{"formula": "reduced-density amorphous SiO2", "case": "one CO2 molecule", "xc": "transition-state theory on r²SCAN+rVV10", "remark": "not checked against measurements; the glass is a bond-switching model; uncertain by an order of magnitude or more; a real film may be far more permeable; in some cells what the saddle joins is unconfirmed, or a lower path may be missing, or the top is approximate, as no saddle converged, or one of the path's saddles is unconfirmed, so the barrier may be too low", "median log10 gas permeability over 5 cells (mol·m⁻¹·s⁻¹·Pa⁻¹, dilute limit, 200 °C)": -12.5, "median log10 gas permeability over 5 cells (mol·m⁻¹·s⁻¹·Pa⁻¹, dilute limit, 400 °C)": -13.1, "median log10 gas permeability over 5 cells (mol·m⁻¹·s⁻¹·Pa⁻¹, dilute limit, 900 °C)": -13.7}
{"formula": "methyl-terminated OSG (SiCOH) with Me/Si ≈ 0.67 (Si27C18O45H54 cell)", "case": "one Cl2 molecule", "xc": "transition-state theory on r²SCAN+rVV10", "remark": "not checked against measurements; the glass is a bond-switching model; for the intact gas, which may also react with the glass; uncertain by an order of magnitude or more; a real film may be far more permeable; in some cells a lower path may be missing, or the top is approximate, as no saddle converged, or what the saddle joins is unconfirmed", "median log10 gas permeability over 5 cells (mol·m⁻¹·s⁻¹·Pa⁻¹, dilute limit, 200 °C)": -19.5, "median log10 gas permeability over 5 cells (mol·m⁻¹·s⁻¹·Pa⁻¹, dilute limit, 400 °C)": -18.2}